Computed values

With HSE06, we obtain for HgAg2SiSe4 (space group #82) a calculated minimum direct band gap of 1.38 eV. Calculations on Ga15PN16 (space group Im-3m) with r2SCANh yield an average volume per atom of 9.3 Å³/atom.